Computed values

formula  symmetry  theory  remark  electron effective mass [m_e]
Al2PoTe2  Imm2, no. 44  r²SCAN  doubtful  0.38